At the HSE06 level, titanium at an interstitial site in BN in F-43m (electrically neutral) (remark: from a small supercell, whose images affect the defect strongly) shows an on-site force constant of Ti (softest direction) of 46.3 eV/Å², an on-site force constant of Ti (intermediate direction) of 46.3 eV/Å² and an on-site force constant of Ti (stiffest direction) of 91.1 eV/Å².